DFT results

Crystal	Symmetry	Method	Volume [Å³ per atom]
Co3 Cr3 Mn2 O16	Cm, monoclinic	r2SCAN+U	10.0
Bi2 In1 Pa1	P4/mmm, tetragonal	r2SCAN+rVV10	27.1
B1 Ga2 Mg3 Rh3	P-62m, hexagonal	DFT-r2SCAN	14.1
Co6Be5Ge	Cmmm	DFT-r2SCAN	9.0
In1 Mg1 Rh1 Zr1	F-43m, cubic	DFT-r2SCAN	18.0
Al4 C1 N3 V8	P-3m1, trigonal	DFT-r2SCAN	11.7
Ti3 Zr4	P6_3/m, hexagonal	DFT-r2SCAN	20.8
Fe1 Ga2 Se4	P-42m, tetragonal	DFT-r2SCAN	24.2
Ba1 Bi5	Cmmm, orthorhombic	r2SCAN+rVV10	33.6
Co3 Ir1 Sc2	P6_3/mmc, hexagonal	DFT-r2SCAN	14.4
Ni1 Pt1 Rh2	P4mm, tetragonal	DFT-r2SCAN	13.4
Cl12 Pd1 Rb4 Sb1	P4/mmm, tetragonal	r2SCAN+rVV10	27.1
Ag3 S2	Fdd2, orthorhombic	DFT-r2SCAN	20.2
Lu1 Mg1 Rb1 Te3	P2_1/m, monoclinic	r2SCAN+rVV10	35.8
TiTaTe4	P2/m	r2SCAN+rVV10	27.4
Ni1 Zn13	C2/m, monoclinic	DFT-r2SCAN	13.8